Crystal & Symmetry & System & Theory & Result \\
\hline
Al2 Cu1 Ni2 Ti1 & No. 38 & neutral B in an interstitial position, 24-atom cell & DFT (PBEsol) & density of states within about 0.4 eV of the Fermi level 0.610 states/eV per atom \\
Mg3 Ru1 Zn8 & No. 156 & - & DFT (r2SCAN) & density of states within about 0.4 eV of the Fermi level 0.235 states/eV per atom \\
Al6 Co1 Cu2 Ir1 & No. 156 & Pt dopant on an Ir site, 1 in 4 & r2SCAN+rVV10 & density of states within about 0.4 eV of the Fermi level 0.244 states/eV per atom \\
Au1 In1 Mg1 & No. 189 & - & DFT (PBEsol) & density of states within about 0.4 eV of the Fermi level 0.310 states/eV per atom \\
HfSnS2SeTe & P1 & - & DFT-LDA & density of states within about 0.4 eV of the Fermi level 0.263 states/eV per atom \\
Ge1 W3 & No. 223 & neutral H in an interstitial position, 32-atom cell & r2SCAN+SOC & density of states within about 0.4 eV of the Fermi level 0.437 states/eV per atom \\
SrLaCu2As2 & P-3m1 & - & r2SCAN+SOC & density of states within about 0.4 eV of the Fermi level 0.312 states/eV per atom \\
Fe2 Pd8 Sb1 & No. 12 & - & DFT (PBEsol) & density of states within about 0.4 eV of the Fermi level 0.726 states/eV per atom; spin polarisation near the Fermi level -45.36 %; shear modulus (Hill average) 55.02 GPa; Young's modulus (Hill average) 150.0 GPa; largest spin moment on one atom 3.220 μB; Poisson's ratio (Hill average) 0.363 \\
Al2 Cu2 Ir1 Ni1 Ti2 & No. 115 & neutral antisite Ni on the Cu sublattice (site 2 of 2), 32-atom cell & HSEsol & density of states within about 0.4 eV of the Fermi level 0.433 states/eV per atom \\
Ba2 Ir1 Rh3 Sn4 & No. 115 & neutral vacant Rh site (4-fold site), 30-atom cell & hybrid DFT (HSE06) & density of states within about 0.4 eV of the Fermi level 0.455 states/eV per atom \\
Mo1 Nb1 S1 Se3 & No. 25 & neutral antisite Mo on the Nb sublattice (next to 6 Se), 24-atom cell & MGGAC & density of states within about 0.4 eV of the Fermi level 0.399 states/eV per atom \\
Ag1 Cu5 Sr6 Zn6 & No. 174 & - & hybrid DFT (HSE06) & density of states within about 0.4 eV of the Fermi level 0.493 states/eV per atom \\
Co7 Fe5 & No. 156 & Ru dopant on a Fe site (site 5 of 5), 20% Ru & DFT (r2SCAN) & density of states within about 0.4 eV of the Fermi level 0.928 states/eV per atom; spin polarisation near the Fermi level -58.05 %; net spin moment of the cell 22.29 μB; largest spin moment on one atom 2.736 μB \\
Co2AlGe & P4/mmm & - & DFT (PBEsol) & density of states within about 0.4 eV of the Fermi level 0.566 states/eV per atom \\
Co7 Fe8 Re1 & No. 227 & far pair & WC & density of states within about 0.4 eV of the Fermi level 1.055 states/eV per atom; spin polarisation near the Fermi level -40.57 %; net spin moment of the cell 66.34 μB; largest spin moment on one atom 2.814 μB \\
Fe3 Mn1 Si8 & No. 123 & - & hybrid DFT (HSE06) & density of states within about 0.4 eV of the Fermi level 0.202 states/eV per atom; spin polarisation near the Fermi level 16.79 %; largest spin moment on one atom 1.044 μB \\